formula; system; method; remark; result
isolated Mo adatom on the bare GaN(10-10) surface; -; DFT-PBEsol; "the same calculation in r2SCAN+rVV10 missed its lab check on metal adatoms; the adatom is metastable, as it's lower once it enters or rearranges the surface"; adsorption energy from the free atom (negative if bound) -3.341 eV
H_i defect in amorphous In-Ga-Zn oxide, cation ratio In:Ga:Zn = 1:1:2; charge -1, with H bonded to Zn at 1.69 Å, In at 1.90 Å, and 2.60 Å from the nearest O; DFT (r2SCAN); "a learned potential made the glass; this method's wavenumbers just missed their lab check"; "highest harmonic wavenumber of H 1370 cm-1; Bader charge of H -0.42 e"